elementary step CH3C(O)CHCCHC* + * → CH2C(O)CHCCHC* + H* on Ir(111) by r²SCAN+rVV10//rev-vdW-DF2 (remark: the same calculation in rev-vdW-DF2 missed its lab check) => transition-state energy relative to the adsorbed reactant 0.67 eV